First-principles data

- Ca2BN2H (R-3m): LDA mean electron mass 1.74 electron masses
- Sc2CdO4 (R3m, no. 160): r²SCAN-L mean electron mass 0.50 electron masses
- Cd4MgHgSe5Te (Cm, no. 8): r²SCAN+D3(BJ) mean electron mass 0.09 electron masses
- Na3TaSe2S2 (Fmm2, no. 42): PBEsol mean electron mass 0.99 electron masses
- Cs2SrCl4 (I4/mmm, no. 139): HSE06 mean electron mass 0.44 electron masses
- KBaSb (P6_3/mmc, no. 194): r2SCAN mean electron mass 0.29 electron masses
- Cs3La2ScS6 (Cm): WC (remark: doubtful) mean electron mass 0.68 electron masses
- Li5H4F (C2/m, no. 12): PBEsol mean electron mass 0.68 electron masses
- CsRbIn2I4 (C2, no. 5): TASK (remark: doubtful) mean electron mass 0.52 electron masses
- Rb2NaAgTiTe4 (C222, no. 21): LDA mean electron mass 0.97 electron masses
- Li2H6SO3 (Amm2, no. 38): r2SCAN mean electron mass 0.45 electron masses
- MgPbC4N4S4 (I-4, no. 82): LDA (remark: doubtful: it relaxed to a cell whose proportions differ from the given one's by over 8%) mean electron mass 1.76 electron masses
- CsGaPH (P3m1): LDA mean electron mass 0.14 electron masses
- Ba2CaGeTe4 (P2/m, no. 10): LDA (remark: doubtful) mean electron mass 0.39 electron masses
- BaSr2PbSb2O (I4mm): v2-sregTM mean electron mass 0.38 electron masses
- YHgO6I (P312, no. 149): r2SCAN mean electron mass 0.43 electron masses
- ordered Mg0.2Cd0.8Te (I-4m2, no. 119): PBEsol mean electron mass 0.08 electron masses
- LaBiO4 (C2/c, no. 15): r2SCAN mean electron mass 0.42 electron masses
- Cd2Zn2SSe3 (P3m1, no. 156): r2SCAN mean electron mass 0.13 electron masses
- CsSrBiBr6 (P312): PBEsol+D3(BJ) mean electron mass 1.10 electron masses
- Rb2NaRhI4Br2 (C2/m): TASK (remark: doubtful) mean electron mass 1.20 electron masses
- Al5Sb3Se3 (Pmm2, no. 25): r²SCAN-L mean electron mass 0.25 electron masses
- LaAuS2 (P2_1/m, no. 11): PBEsol+D3 (remark: doubtful) mean electron mass 0.55 electron masses
- CdAt2 (R-3m, no. 166): AM05 mean electron mass 0.13 electron masses
- Cs4Sr4P2BiAs (I4mm, no. 107): r2SCAN mean electron mass 0.24 electron masses
- Gd5ScTeO12 (P1, no. 1): PBEsol mean electron mass 1.18 electron masses
- Sc2SnS4 (C2/m, no. 12): r²SCAN+SOC mean electron mass 0.43 electron masses
- BeZnS2 (I-42d, no. 122): mBEEF mean electron mass 0.42 electron masses
- GaAlS2Se (Cm, no. 8): r2SCAN (remark: doubtful) mean electron mass 0.27 electron masses
- Ga2Ge2TeS (P2/m, no. 10): TASK mean electron mass 0.13 electron masses
- Ra2SrBr6 (P-62m, no. 189): LAK mean electron mass 0.46 electron masses
- As2OS2 (P1, no. 1): HSE06+D3(BJ) mean electron mass 0.28 electron masses